Simulation summary

LDA predicts that LiN3 (R-3m, rhombohedral) has a volume of 10.1 Å3/atom.
MS1 gives CoPt2W (Cmcm, orthorhombic) a magnetization M of 0.34 μ_B/atom.
GGA-PBEsol predicts that CdPb4S3Se2 (I4/mmm, tetragonal) (-2.4% uniaxial strain along [001]) has a strain energy per atom of 6.804 meV/atom and a uniaxial stress (+ tensile, − compressive) of -3.618 GPa.
HSE06 predicts that Mg3Hg3Se4Te2 (P3m1) has a computed smallest valence-to-conduction band gap at the same k-point of 0.462 eV and a hole effective mass (harmonic mean over directions) of 0.208 m_e.
r²SCAN predicts that O9P2Ti2 (P2_1/c, monoclinic) (+0.8% uniaxial strain along [010]) has a computed Eg of 3.49 eV.
WC gives NiPtSe2 (Pnnm, orthorhombic) a density of electronic states g(E) within roughly 0.2 eV on either side of the Fermi level of 0.603 states/eV per atom.
SevenNet-l3i5 (machine-learned potential) gives AgKO2 (Pmmm, orthorhombic) a volume of 17.1 Å3/atom.
OFR2 gives CHfMn (P-62m, hexagonal) (-2.4% biaxial strain in the (0001) plane, other dimensions held) a density of electronic states g(E) within roughly 0.2 eV on either side of the Fermi level of 0.506 states/eV per atom.